When the Bi_Si–S_Si center in Si-I (charge 0, spin 1/2, about Cs symmetry, nucleus: Si with 4 Si at 2.35 to 2.37 Å, 3.73 Å from the atom with the most spin, mean of 2 alike) is calculated with r²SCAN on HSE06 geometries (remark: probably depends on the cell's size; the isotropic part lacks core polarization), the isotropic HFCC of ²⁹Si is -18.8 MHz and the ²⁹Si dipolar hyperfine coupling T (A∥ = a_iso + 2T) is -1.01 MHz. We ran PBEsol on HSE06 geometries on Os on Si's site in 4H-SiC (P63mc) (4H polytype, charge +2, spin 1, on the quasi-cubic site of Si, about C3v symmetry, nucleus: Si with 4 C at 1.86 to 1.94 Å, 3.11 Å from the atom with the most spin, mean of 3 alike) (remark: the isotropic part lacks core polarization) and found that its isotropic HFCC of ²⁹Si is -21.3 MHz and its ²⁹Si dipolar hyperfine coupling T (A∥ = a_iso + 2T) is -2.90 MHz.